First-principles data

When CrMoN3Zr [Imm2, #44] is calculated with AM05, the DOS within ~0.2 eV of EF is 0.604 states/eV per atom.
We ran r2SCAN-L on Ru2Si [Fm-3m] and found that its DOS within ~0.2 eV of EF is 1.142 states/eV per atom and its average Fermi velocity is 4.768 10⁵ m/s.
We ran TM on Mo2NbTe6 [C2/m] (on the lattice of Mo2VTe6) and found that its DOS within ~0.2 eV of EF is 0.621 states/eV per atom, its electron spin polarization in an energy window around EF is 19.31 % and its maximum local spin moment is 0.194 μ_B.
When Cr4GaMo [F-43m, #216] is calculated with r2SCAN+rVV10, the DOS within ~0.2 eV of EF is 0.559 states/eV per atom.
When CoIr2Mo [Amm2, #38] is calculated with vdW-DF2, the DOS within ~0.2 eV of EF is 0.756 states/eV per atom, the electron spin polarization in an energy window around EF is 5.24 % and the maximum local spin moment is 0.734 μ_B.
When CoNi3V2 [P4/mmm, #123] is calculated with DFT (LDA), the DOS within ~0.2 eV of EF is 1.134 states/eV per atom, the electron spin polarization in an energy window around EF is -28.86 % and the maximum local spin moment is 1.561 μ_B.
When AlB2-type TaB2 [P6/mmm] (+3.6% uniaxial strain along [11-20], other dimensions held) is calculated with DFT (PBEsol), the DOS within ~0.2 eV of EF is 0.340 states/eV per atom, the average Fermi velocity is 8.477 10⁵ m/s, the elastic strain energy is 20.59 meV/atom and the tension-positive uniaxial stress is 19.32 GPa.
When TaGe2 [P6222] is calculated with DFT (PBEsol), the DOS within ~0.2 eV of EF is 0.371 states/eV per atom.
When Co2NiRuSi2 [P3m1, #156] is calculated with hybrid DFT (HSE06), the DOS within ~0.2 eV of EF is 0.208 states/eV per atom, the electron spin polarization in an energy window around EF is 70.10 % and the maximum local spin moment is 1.618 μ_B.
We ran DFT (PBEsol) on CHfNV [R3m, #160] (-1.5% uniaxial strain along [1-100]) and found that its DOS within ~0.2 eV of EF is 0.426 states/eV per atom, its average Fermi velocity is 4.160 10⁵ m/s, its elastic strain energy is 3.371 meV/atom and its tension-positive uniaxial stress is -7.008 GPa.
When FeIr3V2 [Cmmm, #65] is calculated with DFT (r2SCAN) (remark: doubtful), the DOS within ~0.2 eV of EF is 0.601 states/eV per atom, the electron spin polarization in an energy window around EF is -35.60 %, the modulus of rigidity (Hill average) is 143.5 GPa, the Young's modulus E in the Hill approximation is 363.9 GPa, the maximum local spin moment is 2.844 μ_B and the Poisson's ratio (Hill) is 0.268.
When Ta3Ru3AgAl [Pmm2] is calculated with r2SCAN+SOC, the DOS within ~0.2 eV of EF is 0.679 states/eV per atom.